DFT results

hexafluorobutadiene adsorbed on bare Ta(110), coverage 0.81 per nm², intact / r²SCAN+rVV10 (remark: at best metastable, as a reacted form is lower in r2SCAN+rVV10) / adsorbate charge state from Bader charge analysis (net charge, electron gain negative) -0.14 e / change in surface work function due to the adsorbate -0.55 eV
N2O(ads) on Rh(111) with an initial EtCp coverage of 1.9 per nm², 1.57 nm² cell / rev-vdW-DF2 / sum of net atomic Bader charges over the adsorbate -0.83 e / ΔΦ (after minus before adsorption) 0.30 eV / top harmonic vibrational frequency of the adsorbed species 1514 cm-1
adsorbed NbF5 on Si-terminated NbSi2(10-12) carrying 9.8 pre-adsorbed H per nm², 1.53 nm² cell / rev-vdW-DF2 (remark: it may split as it lands) / sum of net atomic Bader charges over the adsorbate -0.16 e / ΔΦ (after minus before adsorption) 0.44 eV / top harmonic vibrational frequency of the adsorbed species 687 cm-1
NiCp2 adsorbed on Ru(0001), with a quarter layer of O in hcp hollows (2×2), coverage 0.99 per nm², intact / r²SCAN+rVV10 (remark: partly dissociated, with a bond stretched by over 18%) / adsorbate charge state from Bader charge analysis (net charge, electron gain negative) -0.14 e / change in surface work function due to the adsorbate -0.94 eV / adsorbate spin magnetic moment from Hirshfeld partitioning (absolute value) 0.00 μ_B
Hf(NMe2)4 adsorbed on hydroxylated monoclinic ZrO2(001), with 7.5 bridging OH per nm², coverage 0.93 per nm², intact / r²SCAN+rVV10 (remark: at best metastable, as a reacted form is lower in r2SCAN+rVV10) / adsorbate charge state from Bader charge analysis (net charge, electron gain negative) 0.11 e / VL shift upon adsorption -0.52 eV
atomic H adsorbed on Al-terminated θ-CuAl2(001) precovered with 19.2 H per nm², 1.46 nm² cell / rev-vdW-DF2 / sum of net atomic Bader charges over the adsorbate -0.84 e / ΔΦ (after minus before adsorption) -0.02 eV / top harmonic vibrational frequency of the adsorbed species 1712 cm-1
NH2 adsorbed on RuAl(110) exposing both Al and Ru atoms / rev-vdW-DF2 / sum of net atomic Bader charges over the adsorbate -0.35 e / adsorption-induced work function change at a coverage of one adsorbate per 1.01 nm² -0.38 eV / top harmonic vibrational frequency of the adsorbed species 3412 cm-1
Si-terminated Mo3Si(110) with 17.7 O per nm² preadsorbed plus a further adsorbed O atom, 1.35 nm² cell / rev-vdW-DF2 (remark: the surface itself rearranges; the layer rearranges into a lower form than its reference; the layer has a lower arrangement that the search missed; may include a further rebuilding of the surface) / sum of net atomic Bader charges over the adsorbate -1.36 e / ΔΦ (after minus before adsorption) -0.08 eV / top harmonic vibrational frequency of the adsorbed species 582 cm-1
SiH4 adsorbed on Si-terminated TaSi2(10-12) precovered with 11.8 Si per nm², 1.53 nm² cell / rev-vdW-DF2 / sum of net atomic Bader charges over the adsorbate -0.04 e / ΔΦ (after minus before adsorption) -0.03 eV / top harmonic vibrational frequency of the adsorbed species 2170 cm-1
La(iPrCp)3 adsorbed on α-cristobalite SiO2(101) with 4.9 single silanols per nm², coverage 0.61 per nm², intact / r²SCAN+rVV10 / adsorbate charge state from Bader charge analysis (net charge, electron gain negative) 0.07 e / VL shift upon adsorption -0.10 eV
CH3 adsorbed on the Si-terminated (111) face of NiSi2 after preadsorption of 1.7 PF3 species per nm², 1.15 nm² cell / rev-vdW-DF2 (remark: an adsorbed state may be short-lived) / sum of net atomic Bader charges over the adsorbate -0.62 e / ΔΦ (after minus before adsorption) -0.04 eV / top harmonic vibrational frequency of the adsorbed species 3010 cm-1
SiMe3(NHSiMe3) adsorbed on Si0.5Ge0.5(100), with OH on each dimer's Si and H on its Ge, on alternate sides of the row, coverage 0.82 per nm², intact / r²SCAN+rVV10 (remark: one random arrangement of the alloy) / adsorbate charge state from Bader charge analysis (net charge, electron gain negative) 0.07 e / VL shift upon adsorption -0.29 eV
HfH(NH2)F adsorbed on HfN(100) exposing both Hf and N atoms / rev-vdW-DF2 / sum of net atomic Bader charges over the adsorbate -0.50 e / adsorption-induced work function change at a coverage of one adsorbate per 1.03 nm² 0.03 eV / top harmonic vibrational frequency of the adsorbed species 3414 cm-1
AlI3 adsorbed on Al/Co-terminated CoAl(110) precovered with 17.6 Co per nm², 0.91 nm² cell / rev-vdW-DF2 (remark: a pose with a barely broken bond is lower; close to its periodic image, so may depend on the cell's size; an adsorbate has partly split; an adsorbed state may be short-lived; it may split as it lands; a ligand has nearly left the adsorbed molecule) / sum of net atomic Bader charges over the adsorbate 0.36 e / ΔΦ (after minus before adsorption) -0.19 eV / top harmonic vibrational frequency of the adsorbed species 404 cm-1
CH2N(CH2)CH2 adsorbed on Al/Cu-terminated η2-CuAl(001) (axes b < c < a) / rev-vdW-DF2 / sum of net atomic Bader charges over the adsorbate -1.32 e / adsorption-induced work function change at a coverage of one adsorbate per 1.23 nm² -0.33 eV / top harmonic vibrational frequency of the adsorbed species 3036 cm-1
CH3CHCH2 adsorbed on Ni-terminated δ-Ni2Si(100) (axes b < a < c) precovered with 13.4 Si per nm², 1.05 nm² cell / rev-vdW-DF2 (remark: the surface itself rearranges) / sum of net atomic Bader charges over the adsorbate -1.23 e / ΔΦ (after minus before adsorption) -0.42 eV / top harmonic vibrational frequency of the adsorbed species 2994 cm-1
CH3 adsorbed on Si-terminated IrSi(011) (axes b < a < c) carrying 19.1 preadsorbed Ir per nm², 1.57 nm² cell / rev-vdW-DF2 (remark: an adsorbed state may be short-lived) / sum of net atomic Bader charges over the adsorbate -0.07 e / ΔΦ (after minus before adsorption) -0.21 eV / top harmonic vibrational frequency of the adsorbed species 3031 cm-1
MoF6 adsorbed on Si-terminated tetragonal MoSi2(112) precovered with 3.2 N(CH3)2 per nm², 1.24 nm² cell / rev-vdW-DF2 / sum of net atomic Bader charges over the adsorbate -1.77 e / ΔΦ (after minus before adsorption) 0.94 eV / top harmonic vibrational frequency of the adsorbed species 662 cm-1
Al(CH3)2 on Al/Ni-terminated NiAl(110) with 7.5 preadsorbed CH3 per nm², 0.94 nm² cell / rev-vdW-DF2 (remark: the layer rearranges into a higher form than its reference, and a lower one may exist; an adsorbed state may be short-lived; the layer has a lower arrangement that the search missed) / sum of net atomic Bader charges over the adsorbate 0.57 e / ΔΦ (after minus before adsorption) 0.27 eV / top harmonic vibrational frequency of the adsorbed species 3090 cm-1
CH3 adsorbed on Si-terminated tetragonal WSi2(112) precovered with 4.8 CH per nm², 1.24 nm² cell / rev-vdW-DF2 (remark: the surface itself rearranges) / sum of net atomic Bader charges over the adsorbate -0.65 e / ΔΦ (after minus before adsorption) -0.10 eV / top harmonic vibrational frequency of the adsorbed species 3020 cm-1
Ti(OiPr)4 adsorbed on bare wurtzite ZnO(10-10), coverage 0.54 per nm², intact / r²SCAN+rVV10 / adsorbate charge state from Bader charge analysis (net charge, electron gain negative) 0.01 e / VL shift upon adsorption -0.71 eV
Si2H6 adsorbed on Mo(321) with an I precoverage of 5.4 nm⁻², 1.11 nm² cell / rev-vdW-DF2 (remark: the layer rearranges into a higher form than its reference, and a lower one may exist; an adsorbed state may be short-lived; it may split as it lands) / sum of net atomic Bader charges over the adsorbate -0.70 e / ΔΦ (after minus before adsorption) 0.02 eV / top harmonic vibrational frequency of the adsorbed species 2137 cm-1
Al(N(CH3)2)3 adsorbed on Al/Sc-terminated Al3Sc(111) precovered with 15.3 Al per nm², 2.03 nm² cell / rev-vdW-DF2 (remark: the surface itself rearranges) / sum of net atomic Bader charges over the adsorbate -0.69 e / ΔΦ (after minus before adsorption) -0.59 eV / top harmonic vibrational frequency of the adsorbed species 3032 cm-1
atomic Ti adsorbed on Al-terminated γ-TiAl(110) precovered with 17.5 Al per nm², 1.37 nm² cell / rev-vdW-DF2 / sum of net atomic Bader charges over the adsorbate 0.57 e / ΔΦ (after minus before adsorption) -0.28 eV / top harmonic vibrational frequency of the adsorbed species 210 cm-1